DFT results

We ran RPBE ΔSCF on r²SCAN+rVV10 geometries on a surface Ir atom (bonded to H and 9 Ir; level with the adsorbate-free surface's top heavy atom; one of 2 alike) beside reacted SiH(NMe2)3 (split into C6H18N3Si (on Ir) and H (on Ir)) on clean Ir(111) (surface coverage 0.98 nm⁻²) (remark: its lab check passed, but had no case like this; other products may be lower) and found that its BE(Ir 4f7/2) relative to the Fermi edge with single-line experimental calibration is 60.34 eV and its ΔEB(Ir 4f7/2) relative to the substrate line is -0.47 eV.